Compound, Symmetry, Functional, Mean electron effective mass [m_e]
rhombohedral Br6InNa2Y, "R3, No. 146", r2SCAN+rVV10, 2.60